Simulation summary

bare (0001)-oriented Ru, band of the antisymmetric C-H stretch of CH3 bonded to N (2 modes per cell) at the reacting site before the step NMe2* → NMe* + CH3* (earlier: NMe2 is adsorbed alone), simulation cell of 1.0 nm²
functional: rev-vdW-DF2
remark: not checked against measurements
infrared intensity (per cell, field normal to the surface): 0.0 km/mol

hydroxylated (101) face of α-cristobalite SiO2 with 4.9 OH nm⁻² present as single silanols, band of the O-H stretch of OH bonded to Si (one mode per cell) at the reacting site after the step O-SiMe3* + SiCl4 → O-SiCl3* + SiMe3Cl (earlier: SiMe3(NMe2) binds at O-H and loses NMe2 as HNMe2), simulation cell of 1.6 nm²
functional: r2SCAN+rVV10
remark: not checked against measurements; the product may have lower forms
infrared intensity (per cell, field normal to the surface): 42 km/mol

aminated monoclinic HfO2(001), with 3.8 bridging NH2 and 3.8 bridging OH per nm², band of the bend of NH bonded to two Hf and Mo (the higher in wavenumber of 2 such; one mode per cell) at the reacting site after the step N-H* + MoO2Cl2 → N-MoO2Cl* + HCl, 1.1 nm² cell
functional: r2SCAN+rVV10
remark: not checked against measurements; the product may have lower forms
infrared intensity (per cell, field normal to the surface): 11 km/mol

fluorinated α-Al2O3(0001), with 15.3 bridging F per nm², band of the symmetric Al-F stretch of F bonded to two Al (mixed with the skeletal bend at Al bonded to three F and three O; one mode per cell), simulation cell of 1.4 nm²
functional: r2SCAN+rVV10
remark: not checked against measurements; less sure, as it couples to atoms that were held
infrared intensity (per cell, field normal to the surface): 740 km/mol

(110) surface of silicon covered by hydrogen atoms, band of the Si-H stretch of SiH bonded to Ge and two Si (one mode per cell) at the reacting site after the step H* + H* → H2(g) (at two bonded surface atoms (Ge-H and Ge-H)), simulation cell of 1.3 nm²
functional: rev-vdW-DF2
remark: not checked against measurements; the product may have lower forms
infrared intensity (per cell, field normal to the surface): 10 km/mol

β-Si3N4(10-10) (NH2: 4.5 nm⁻², NH: 4.5 nm⁻²), band of the symmetric N-H stretch of hydrogen-bonded NH2 bonded to Si (one mode per cell) at the reacting site after the step N-H* + SiMe3(NMe2) → N-SiMe3* + HNMe2, simulation cell of 1.3 nm²
functional: HSE06-D3(BJ)
remark: not checked against measurements; the product may have lower forms
infrared intensity (per cell, field normal to the surface): 5.1 km/mol

bare (110)-oriented Mo, band of the Ta-Cl stretch of Cl bonded to Mo and Ta (mixed with the symmetric Mo-Cl stretch of Cl bonded to three Mo; one mode per cell) at the reacting site after the step TaCl5 → TaCl4* + Cl*, simulation cell of 1.1 nm²
functional: DFT (PBEsol)
remark: not checked against measurements; the product may have lower forms
infrared intensity (per cell, field normal to the surface): 0.3 km/mol

amorphous InGaZnO4 with 6.9 OH per nm², band of the bend of OH bonded to two Zn (the higher in wavenumber of 2 such; one mode per cell) at the reacting site after the step O-H* + O-WF5* → (O)2WF4* + HF (earlier: WF6 binds at O-H and loses F as HF), 1.2 nm² cell
functional: rev-vdW-DF2
remark: not checked against measurements; one small patch, and a learned potential made the glass; the product may have lower forms
infrared intensity (per cell, field normal to the surface): 1.9 km/mol

bare (111)-oriented Ir, band of the C-H stretch of CH3 bonded to N (the 3rd highest in wavenumber of 3 such; one mode per cell) at the reacting site before the step NMe2* + H* → HNMe2 (earlier: HNMe2 dissociates at a bond to H), simulation cell of 1.0 nm²
functional: DFT (PBEsol)
remark: not checked against measurements
infrared intensity (per cell, field normal to the surface): 4.5 km/mol